Computed values

gaseous RuCl2(CO)2, name: dicarbonyldichlororuthenium by CCSD(T)//ωB97X-D3(BJ) (remark: not checked against measurements) → vertical IP 9.63 eV, electron affinity at the fixed neutral geometry 2.10 eV, electron affinity (adiabatic) 3.29 eV, negative-ion vertical detachment energy 4.67 eV
gaseous InMe2(NHtBu), name: (tert-butylamido)dimethylindium by B2GP-PLYP-D3(BJ)//ωB97X-D3(BJ) (remark: not checked against measurements) → vertical IP 7.85 eV, adiabatic ionisation potential (AIP) 7.22 eV, electron affinity (adiabatic) 0.25 eV, negative-ion vertical detachment energy 0.98 eV
gaseous MgH(vinyl), name: hydrido(vinyl)magnesium by CCSD(T)//ωB97X-D3(BJ) (remark: not checked against measurements) → vertical IP 9.29 eV, adiabatic ionisation potential (AIP) 8.62 eV, electron affinity (adiabatic) 0.19 eV, negative-ion vertical detachment energy 0.69 eV
gaseous SiHMe, name: hydrido(methyl)silicon by r²SCAN-D4//ωB97X-D3(BJ) (remark: not checked against measurements) → vertical IP 8.50 eV, adiabatic ionisation potential (AIP) 8.08 eV, electron affinity at the fixed neutral geometry 0.88 eV, negative-ion vertical detachment energy 0.99 eV
gaseous SiHMeCl, name: chlorohydrido(methyl)silicon by CCSD(T)//ωB97X-D3(BJ) (remark: not checked against measurements) → vertical IP 8.30 eV, adiabatic ionisation potential (AIP) 7.24 eV, electron affinity at the fixed neutral geometry 0.91 eV, negative-ion vertical detachment energy 2.33 eV
gaseous ZnCl(OEt), name: chloro(ethoxo)zinc by PBE0-D3(BJ)//ωB97X-D3(BJ) (remark: not checked against measurements) → vertical IP 9.68 eV, adiabatic ionisation potential (AIP) 9.34 eV, electron affinity (adiabatic) 0.80 eV, negative-ion vertical detachment energy 2.15 eV
gaseous PCl2Br, name: bromodichlorophosphine by ωB97M-V//ωB97X-D3(BJ) → vertical IP 10.20 eV
gaseous RuF3Cl, name: chlorotrifluororuthenium by ωB97M-V//ωB97X-D3(BJ) (remark: not checked against measurements; a ground state's spin is unsure; spin-contaminated) → vertical IP 11.97 eV
gaseous InMePh, name: methyl(phenyl)indium by ωB97M-V//ωB97X-D3(BJ) (remark: not checked against measurements) → vertical IP 6.86 eV, adiabatic ionisation potential (AIP) 5.77 eV, electron affinity at the fixed neutral geometry 1.07 eV, electron affinity (adiabatic) 1.55 eV, negative-ion vertical detachment energy 1.85 eV
gaseous GeMe3(OMe), name: methoxytrimethylgermane by PBE0-D3(BJ)//ωB97X-D3(BJ) (remark: not checked against measurements) → vertical IP 9.11 eV, adiabatic ionisation potential (AIP) 8.70 eV
gaseous In(MeCp), name: (methylcyclopentadienyl)indium by B2GP-PLYP-D3(BJ)//ωB97X-D3(BJ) (remark: not checked against measurements) → vertical IP 8.12 eV
gaseous Sb(OMe), name: methoxoantimony by B2GP-PLYP-D3(BJ)//ωB97X-D3(BJ) (remark: not checked against measurements) → vertical IP 7.79 eV, adiabatic ionisation potential (AIP) 7.63 eV, electron affinity at the fixed neutral geometry 0.96 eV, electron affinity (adiabatic) 1.08 eV, negative-ion vertical detachment energy 1.12 eV